Calculated properties

When a neutral vacant nitrogen site in tetragonal ordered In0.5Al0.5N (space group I-42d) (32-site supercell) is calculated with GGA-PBE (remark: doubtful), the total spin magnetic moment of the cell is 0.459 μB and the maximum local spin moment is 0.023 μB.
We ran GGA-PBEsol on an aluminum atom occupying a silicon lattice site (site 1 of 2) in alpha-silicon nitride (substituted fraction x = 1/12) (remark: doubtful) and found that its total spin magnetic moment of the cell is 0.483 μB and its maximum local spin moment is 0.090 μB.
When a cobalt atom occupying a chromium lattice site in rhombohedral copper chromium disulfide (CuCrS2) (space group R3m) (25% Co doping, +3% biaxial strain in the (0001) plane) is calculated with GGA-PBEsol (remark: doubtful: the moment doesn't fit the electron count, so bands are partly filled on this k-mesh), the total spin magnetic moment of the cell is 8.533 μB and the maximum local spin moment is 2.769 μB.
We ran LDA+U on a nitrogen atom occupying an oxygen lattice site (site 1 of 3) in orthorhombic Ti3SnO8 (space group Immm) (x_N = 3.12%) and found that its total spin magnetic moment of the cell is 1 μB and its maximum local spin moment is 0.509 μB.
We ran DFT-LDA on Ag substituting for Zn in MgZnO2 (space group P3m1) (under +3% of biaxial strain in the (0001) plane, 1 in 9) and found that its total spin magnetic moment of the cell is 1 μB and its maximum local spin moment is 0.360 μB.
When a neutral tellurium antisite on the antimony site (site 2 of 3) in monoclinic ScSb3Se2Te4 (space group Cm) (30-site supercell) is calculated with vdW-DF2 (remark: doubtful), the total spin magnetic moment of the cell is 0.003 μB and the maximum local spin moment is 0.000 μB.
We ran DFT-LDA on a neutral vacant indium site in tetragonal ordered In0.25Ga0.25Al0.5N (space group P-42m) (32-site supercell) and found that its total spin magnetic moment of the cell is 3 μB and its maximum local spin moment is 0.464 μB.
We ran r²SCAN+D3(BJ)-ATM on a neutral Al vacancy (site 2 of 3) in Al3GaO6 (space group Cm) (30-atom cell) and found that its total spin magnetic moment of the cell is 3 μB and its maximum local spin moment is 0.737 μB.
When a gallium atom occupying a copper lattice site in tetragonal CoRuCuAl (space group I-4m2) (substituted fraction x = 1/8) is calculated with GGA-PBEsol (remark: doubtful), the total spin magnetic moment of the cell is 12.93 μB.
We ran PBE+D3(BJ) on I substituting for Se (site 1 of 4) in Hf3ZrSe8 (space group P-3m1) (4.17% I) (remark: doubtful: the moment doesn't fit the electron count, so bands are partly filled on this k-mesh) and found that its total spin magnetic moment of the cell is 0.506 μB and its maximum local spin moment is 0.087 μB.
We ran GGA-PBEsol on a neutral vacant zirconium site in m-zirconia (24-site supercell) and found that its total spin magnetic moment of the cell is 4 μB and its maximum local spin moment is 0.634 μB.
We ran r²SCAN+rVV10 on a gold atom occupying a nickel lattice site in monoclinic Na2NiO2 (space group C2/m) (substituted fraction x = 1/7) and found that its total spin magnetic moment of the cell is 1 μB and its maximum local spin moment is 0.414 μB.